We ran ωB97M-V without VV10//ωB97X-D3(BJ) on gaseous VCl2 (name: vanadium dichloride) and found that its permanent dipole moment is 0.00 D.
We ran scalar-relativistic r²SCAN on an isolated pair of neutral Zn and La atoms (lowest electronic state found, positive if the La end is positive) and found that its electric dipole moment μ(r = 0.3 Å) is 1.54 D, its electric dipole moment μ(r = 0.35 Å) is 1.19 D, its electric dipole moment μ(r = 0.4 Å) is 0.70 D, its electric dipole moment μ(r = 0.45 Å) is -0.04 D, its electric dipole moment μ(r = 0.5 Å) is -1.17 D and its electric dipole moment μ(r = 0.6 Å) is 2.91 D.
When gaseous GeCl2(OH)2 (name: dichlorodihydroxygermane) is calculated with ωB97M-V without VV10//ωB97X-D3(BJ), the permanent dipole moment is 0.74 D.
We ran scalar-relativistic r²SCAN on a single gas-phase pair of neutral Na and Si atoms (sign convention: + for a positive Si end, state: lowest found) and found that its electric dipole moment μ(r = 2.4 Å) is -6.60 D.
We ran ωB97M-V without VV10//ωB97X-D3(BJ) on gaseous InH2(NEtMe) (name: (ethylmethylamido)dihydridoindium) and found that its permanent dipole moment is 0.48 D.
We ran ωB97M-V without VV10//ωB97X-D3(BJ) on gaseous TaF(OH) (name: fluoro(hydroxo)tantalum) (remark: a ground state's spin is unsure) and found that its permanent dipole moment is 2.69 D.
When an isolated pair of neutral Na and Os atoms (lowest electronic state found, positive if the Os end is positive) is calculated with scalar-relativistic r²SCAN, the electric dipole moment μ(r = 2 Å) is -4.49 D, the electric dipole moment μ(r = 2.2 Å) is -4.84 D and the electric dipole moment μ(r = 2.4 Å) is -5.29 D.
We ran ωB97M-V without VV10//ωB97X-D3(BJ) on gaseous RhCp2 (name: bis(cyclopentadienyl)rhodium) and found that its permanent dipole moment is 0.00 D.
When gaseous ZrBr3 (name: zirconium tribromide) is calculated with ωB97M-V without VV10//ωB97X-D3(BJ), the permanent dipole moment is 0.01 D.
When a single gas-phase pair of neutral B and Co atoms (sign convention: + for a positive Co end, state: lowest found) is calculated with scalar-relativistic r²SCAN, the electric dipole moment μ(r = 0.35 Å) is -4.15 D, the electric dipole moment μ(r = 0.4 Å) is -1.34 D, the electric dipole moment μ(r = 0.45 Å) is -1.67 D, the electric dipole moment μ(r = 0.5 Å) is -1.97 D, the electric dipole moment μ(r = 0.6 Å) is -2.13 D and the electric dipole moment μ(r = 0.7 Å) is -1.30 D.
We ran PBE0-D3(BJ) on gaseous BMe and found that its dipole moment μ is 2.92 D, its highest occupied molecular orbital (HOMO) energy is -6.15 eV, its computed ΔE_HOMO-LUMO is 4.74 eV, its zero-point correction is 91.4 kJ/mol, its S°_298 is 223 J/(mol K) and its harmonic frequency of the strongest IR band is 1289 cm-1.
When gaseous SbCl3(py) (py: pyridine) is calculated with PBE0-D3(BJ), the dipole moment μ is 7.97 D, the highest occupied molecular orbital (HOMO) energy is -7.61 eV, the computed ΔE_HOMO-LUMO is 5.76 eV, the zero-point correction is 246.8 kJ/mol, the S°_298 is 469 J/(mol K) and the harmonic frequency of the strongest IR band is 324 cm-1.
When gaseous ZnMe(CF3) is calculated with PBE0-D3(BJ), the dipole moment μ is 2.93 D, the highest occupied molecular orbital (HOMO) energy is -8.06 eV, the computed ΔE_HOMO-LUMO is 7.40 eV, the zero-point correction is 127.9 kJ/mol, the S°_298 is 362 J/(mol K) and the harmonic frequency of the strongest IR band is 1073 cm-1.
We ran scalar-relativistic r²SCAN on a single gas-phase pair of neutral C and Y atoms (sign convention: + for a positive Y end, state: lowest found) and found that its electric dipole moment μ(r = 0.125 Å) is 0.59 D, its electric dipole moment μ(r = 0.15 Å) is 0.47 D, its electric dipole moment μ(r = 0.2 Å) is 0.41 D, its electric dipole moment μ(r = 0.25 Å) is 0.49 D, its electric dipole moment μ(r = 0.3 Å) is 0.05 D and its electric dipole moment μ(r = 0.35 Å) is 0.11 D.
When gaseous W2(O2CCF3)4 (from the crystal with space group P-1, 1 formula unit per primitive cell, hypothetical packing copied from the Mo analogue) is calculated with rev-vdW-DF2, the permanent dipole moment is 0.00 D, the mean r(W–O) is 2.068 Å and the mean bridged W-W distance is 2.200 Å.
We ran scalar-relativistic r²SCAN on a single gas-phase pair of neutral Cl and Sn atoms (sign convention: + for a positive Sn end, state: lowest found) and found that its electric dipole moment μ(r = 0.6 Å) is -2.37 D, its electric dipole moment μ(r = 0.7 Å) is 0.07 D, its electric dipole moment μ(r = 0.8 Å) is 0.28 D, its electric dipole moment μ(r = 0.9 Å) is -0.27 D, its electric dipole moment μ(r = 1 Å) is -0.99 D and its electric dipole moment μ(r = 1.1 Å) is -1.65 D.
When gaseous ZrCl3(NEtMe) (name: trichloro(ethylmethylamido)zirconium) is calculated with ωB97M-V without VV10//ωB97X-D3(BJ), the permanent dipole moment is 3.87 D.
When gaseous SiHBr (name: bromosilylene) is calculated with ωB97M-V without VV10//ωB97X-D3(BJ), the permanent dipole moment is 1.14 D and the α_iso (static, electronic) is 8.11 Å3.
When gaseous Ru(EtCp)(HCOO) is calculated with ωB97X-D3(BJ), the total dipole moment is 1.79 D.
We ran PBE0-D3(BJ) on gaseous LaCp3(OH2) and found that its dipole moment μ is 3.11 D, its highest occupied molecular orbital (HOMO) energy is -5.77 eV, its computed ΔE_HOMO-LUMO is 4.79 eV, its zero-point correction is 720.5 kJ/mol, its S°_298 is 574 J/(mol K) and its harmonic frequency of the strongest IR band is 779 cm-1.
We ran PBE0-D3(BJ) on gaseous Ir(thd)(C2H4)2 (thd: 2,2,6,6-tetramethyl-3,5-heptanedionato) and found that its dipole moment μ is 2.69 D, its highest occupied molecular orbital (HOMO) energy is -5.70 eV, its computed ΔE_HOMO-LUMO is 4.30 eV, its zero-point correction is 1032.3 kJ/mol, its S°_298 is 622 J/(mol K) and its harmonic frequency of the strongest IR band is 1575 cm-1.
We ran ωB97M-V without VV10//ωB97X-D3(BJ) on gaseous phenol and found that its permanent dipole moment is 1.28 D and its α_iso (static, electronic) is 11.2 Å3.
We ran ωB97X-D3(BJ) on gaseous IrH(MeCp)(OH) and found that its total dipole moment is 3.42 D.
When gaseous MoCl(PMe3) (name: chloro(trimethylphosphine)molybdenum) is calculated with ωB97M-V without VV10//ωB97X-D3(BJ), the permanent dipole moment is 8.34 D.